Cd3ZnSeTe3 (space group Pmm2), Bi substituting for Te (next to 3 Cd and 1 Zn), 1 in 12 | r2SCAN | M_tot per cell 1 μB | largest on-site spin moment 0.201 μB
BGO (Bi₄Ge₃O₁₂), Ag replacing Ge, 1 out of 6 | PBEsol | M_tot per cell 1 μB | largest on-site spin moment 0.083 μB
Cl₂NbSe₂ (space group No. 2), Ti replacing Nb, 1 out of 6 | LDA | M_tot per cell 1 μB | largest on-site spin moment 0.414 μB
Bi₂InSb₃Te₉ (space group No. 156), neutral F interstitial, 45 atoms/cell | PBE0 (remark: doubtful) | M_tot per cell 1 μB
LaYTl2S4 (space group P2/m), As substituting for S (next to 2 La, 3 Tl and 1 Y), 1 in 16 | r2SCAN | M_tot per cell 1 μB | largest on-site spin moment 0.369 μB
Mg₂O₄Ti (space group No. 55), neutral Mg-on-Ti antisite, 28 atoms/cell | r2SCAN | M_tot per cell 1.938 μB | largest on-site spin moment 0.267 μB
At₆VZr (space group No. 162), neutral Zr self-interstitial, 24 atoms/cell | MGGAC | M_tot per cell 8.982 μB | largest on-site spin moment 2.603 μB
YGe2NbO8 (space group I-4m2), Bi substituting for Ge (site 1 of 2), 1 in 6 | PBEsol (remark: doubtful) | M_tot per cell 0.108 μB | largest on-site spin moment 0.016 μB
Zr3RuFe2 (space group P4/mmm), neutral Zr vacancy (14-fold site), 24-atom cell | PBEsol | M_tot per cell 0.000 μB | largest on-site spin moment 0.000 μB
InNa₃O₈P₂ (space group No. 12), N replacing O (site 3 of 3), 1 out of 24 | r2SCAN+D3(BJ)-ATM | M_tot per cell 1 μB | largest on-site spin moment 0.556 μB
HMnNiO₃ (space group No. 36), neutral Li interstitial, 24 atoms/cell | PBEsol (remark: doubtful) | M_tot per cell 0.479 μB | largest on-site spin moment 3.229 μB
HfSSe (space group No. 1), As replacing Se (site 1 of 5), 1 out of 10 | TM (remark: doubtful) | M_tot per cell 0.219 μB | largest on-site spin moment 0.044 μB
CrMoO₇V (space group No. 2), Ti replacing Cr, 1 out of 4 | r2SCAN | M_tot per cell 10 μB | largest on-site spin moment 2.472 μB
AlCaF₆In (space group No. 149), La replacing Ca, 1 out of 6 | WC | M_tot per cell 1 μB | largest on-site spin moment 0.465 μB
hexagonal WSi2 (space group P6222), Fe substituting for W, 1 in 9 | PBEsol | M_tot per cell 1.966 μB | largest on-site spin moment 1.536 μB
AsF₅Fr₂O (space group No. 107), neutral vacancy on the F sublattice (site 1 of 2), 36 atoms/cell | v2-sregTM | M_tot per cell 1.005 μB | largest on-site spin moment 0.278 μB